Computed values

When a wurtzite-phase AlN (0001) layer between two grounded O-terminated IrO2 (100) contacts (8 cation planes thick, rutile IrO2 strained to fit the film, single domain, planes counted from the interface that the polarization points away from) is calculated with r2SCAN+rVV10 (remark: not checked against measurements; an electrode reconstructed; an interface reacted), the average atoms-in-molecules (AIM) charge per cation in cation layer 7 is 2.40 e and the average atoms-in-molecules (AIM) charge per cation in cation layer 8 is 2.37 e.